DFT results

freestanding ZrO2 membrane with (100) faces and 6 cation layers, derived from the polar oIII polymorph (Pca2_1), polarization along c, HF adsorbed on both sides, 2 per side per 26 Å² surface cell by r2SCAN on r2SCAN+rVV10 geometries (remark: not checked against measurements; the bare film is only metastable) => ΔE per adsorbed HF with respect to the clean film (negative when adsorption is favored) -1.939 eV
freestanding HfO2 membrane with (011) faces and 8 cation layers, derived from the polar oIII polymorph (Pca2_1), [001] polar axis, oxygen replaced with nitrogen on the positive face and with fluorine on the negative, 1 per face per 37 Å² cell by LDA on r2SCAN+rVV10 geometries (remark: not checked against measurements; the bare film is only metastable) => energy change from the bare film (per pair of charges put on the faces, taking up HF and NH3 and giving off H2O, negative if favorable) -0.065 eV
a free-standing (100) film of 6 cation layers cut from antipolar orthorhombic (Pbca) Hf0.5Zr0.5O2, indexed on a 10.0 × 5.2 × 5.1 Å cell, Hf and Zr in alternate planes, with 2 HCl taken up on each face per 27 Å² cell by LDA on r2SCAN+rVV10 geometries (remark: not checked against measurements; the bare film is only metastable) => ΔE per adsorbed HCl with respect to the clean film (negative when adsorption is favored) -2.133 eV